Computed values

[PBEsol] (100)-oriented In4S3Se3 surface (C2, no. 5), film thickness 9.8 Å: ionization energy = 5.89 eV
[PBEsol] Sn2HfS3Se3, neutral Sn-on-S antisite defect (next to 3 Sn) in a sheet, 27 atoms/cell (remark: doubtful): ionization energy = 5.47 eV
[r²SCAN] Ga2S2Te (Cc), (010) surface, 6.9 Å film: ionization energy = 5.70 eV
[r2SCAN+rVV10] (110)-oriented Ag2SrGeS4 surface (Pmn21, no. 31), film thickness 10.6 Å: ionization energy = 5.13 eV
[HSE06] (010)-oriented In2PSb surface (Ima2, no. 46), film thickness 11.0 Å: ionization energy = 4.97 eV
[r2SCAN+D3(BJ)-ATM] (010)-oriented Al3InP3As surface (Cm, no. 8), film thickness 6.0 Å: ionization energy = 5.65 eV
[PBEsol] SrSeO4 (P21/c), (001) surface, 10.4 Å film: ionization energy = 7.44 eV
[WC] (11-20)-oriented RbSbTe2 surface (R3m, no. 160), film thickness 4.4 Å: ionization energy = 3.95 eV
[PBEsol] (100)-oriented AuFr5Br4 surface (I4/mmm, no. 139), film thickness 7.8 Å: ionization energy = 4.24 eV
[PBEsol] InCdTlBr6, slab model of the (11-20) surface, thickness ~10 Å, Cl replacing the outermost Br atoms: ionization energy = 7.03 eV
[PBEsol] (100)-oriented Hg3SnSe4 surface (I-42m, no. 121), film thickness 15.7 Å: ionization energy = 4.63 eV
[PBEsol] (10-11)-oriented Mn2PbCl6 surface (P-31m, no. 162), film thickness 12.4 Å: ionization energy = 5.78 eV
[PBEsol] BaAu2SiSe4 (I222), (001) surface, 4.1 Å film: ionization energy = 5.49 eV
[BEEF-vdW] Cd3Hg2SeTe4 (R3m), (11-20) surface, 6.8 Å film: ionization energy = 5.39 eV
[PBEsol] (010)-oriented B4P2AsSb surface (Cm, no. 8), film thickness 8.4 Å: ionization energy = 5.28 eV
[SG4] Ba2Cu2O3, (100) film, about 13 Å thick (on the ordered crystal's own axes), with Sr for the outermost Ba: ionization energy = 3.70 eV
[HSE06] (11-20)-oriented SrBaSeTe surface (R3m, no. 160), film thickness 11.6 Å: ionization energy = 4.39 eV
[HISS] molybdenum(VI) nitride trichloride (MoNCl3) (P-1, no. 2), 2D sheet, 1-layer-thick film: ionization energy = 9.21 eV
[vdW-DF3-opt1] (100)-oriented SiSn surface (C2, no. 5), 3.8 Å film with H-terminated surfaces: ionization energy = 5.93 eV
[r²SCAN] TeSe2, 2D sheet: ionization energy = 5.77 eV
[HISS] ZnYPS, neutral P-on-S antisite defect in a sheet, 32 atoms/cell (remark: doubtful): ionization energy = 6.84 eV
[HSE06] Ca2V2O7 (C2/m), (110) surface, 16.7 Å film: ionization energy = 7.83 eV
[LDA] (0001)-oriented trigonal InNa3Cl6 surface, film thickness 18.5 Å: ionization energy = 8.37 eV
[LAK] (11-20)-oriented AlCdAsSe surface (R3m, no. 160), film thickness 4.1 Å: ionization energy = 5.96 eV